DFT results

Compound  System  Method  Remark  Removal energy at the easiest site found, with any ligands taken from the surface [eV]
hydroxylated α-Al2O3(0001), with 15.3 bridging OH per nm², after replacing 10.2 OH per nm² by Br  removal of one surface atom as AlBr3(g), 1.37 nm² cell  r2SCAN+rVV10  not checked against measurements; a rebuilt layer, which a real surface needn't reach; an upper bound  1.18
HCl-adsorbed Si(100) (θ = 6.8 HCl/nm², clean starting surface: p(2×2), buckled dimers)  removal of one surface atom as SiCl3(g), periodic surface cell, 1.18 nm² in area  r2SCAN+rVV10  not checked against measurements; a rebuilt layer, which a real surface needn't reach; an upper bound  3.10
Si0.5Ge0.5(100)-(2×1), with one H on each dimer atom, after adsorbing 19.6 O per nm²  removal of one surface atom as SiO(g), 1.23 nm² cell  rev-vdW-DF2//r2SCAN+rVV10  not checked against measurements; a rebuilt layer, which a real surface needn't reach; an upper bound; one random arrangement of the alloy  4.09
Mo(100) surface carrying 30.3 adsorbed fluorine atoms per nm², with no termination before adsorption  removal of one surface atom as MoF6(g), periodic surface cell, 0.79 nm² in area  r2SCAN+rVV10  not checked against measurements; a rebuilt layer, which a real surface needn't reach; an upper bound; its electronic state is in doubt; r2SCAN+rVV10's magnetism here may be an artefact  2.66
initially clean a-InGaZnO₄ after O → 2 Cl exchange at 1.7 O sites per nm²  removal of one surface atom as ZnCl2(g), periodic surface cell, 1.16 nm² in area  rev-vdW-DF2//r2SCAN+rVV10  not checked against measurements; an upper bound; one patch of a glass that a learned potential made  2.74
AlN(10-10), with one NH2 on each top Al and one H on each top N, after adsorbing 8.6 HCl per nm²  removal of one surface atom as NH3(g), periodic surface cell, 0.93 nm² in area  RPBE//r2SCAN+rVV10  not checked against measurements; an upper bound  0.43
TiN(100) slab, initially bare, with Cl surface coverage of 16.8 atoms per square nanometre  removal of one surface atom as TiCl3(g), periodic surface cell, 0.71 nm² in area  RPBE//r2SCAN+rVV10  not checked against measurements; a rebuilt layer, which a real surface needn't reach; an upper bound; the slab may be too thin  0.45
hydroxylated m-HfO₂(1̄11) (2.3 nm⁻² terminal OH, 2.3 nm⁻² bridging OH) with 4.6 nm⁻² adsorbed HCl  removal of one surface atom as H2O(g), periodic surface cell, 1.31 nm² in area  RPBE//r2SCAN+rVV10  not checked against measurements; an upper bound  0.70